According to hybrid DFT (HSE06), Bi2Mn2S5 (space group R-3m) has a maximum local magnetic moment of 4.23 Bohr magnetons and a saturation magnetization of 0.00 T.

According to r2SCAN+U, Fe$_{2}$Mn$_{3}$O$_{4}$F$_{4}$ (space group #160) has a calculated minimum direct band gap of 2.24 eV.